Calculated properties

dissociation of adsorbed RuOF4 into adsorbed RuOF3 and F on B-precovered Ru(0001) (23.6 B atoms per nm²), 1.02 nm² cell by RPBE//rev-vdW-DF2 (remark: the layer has a lower arrangement that the search missed; the search may have missed a lower arrangement of the layer) -> transition-state energy referenced to the vapor-phase reactant -3.32 eV
the reaction RhF6* → RhF5* + F* on Rh(111) precovered with 9.9 H per nm², 1.01 nm² cell by optB88-vdW//rev-vdW-DF2 (remark: the same calculation in rev-vdW-DF2 missed its lab check on clean surfaces' barriers; any barrier to entering the layer is left out) -> transition-state energy referenced to the vapor-phase reactant -3.51 eV
conversion of one adsorbed N2H4 to 2 adsorbed NH2 species on the molybdenum (110) surface precovered by PF3 at an areal density of 3.6 per nm², 1.12 nm² cell by optB88-vdW//rev-vdW-DF2 (remark: the same calculation in rev-vdW-DF2 missed its lab check on clean surfaces' barriers; any barrier to entering the layer is left out) -> transition-state energy referenced to the vapor-phase reactant -2.03 eV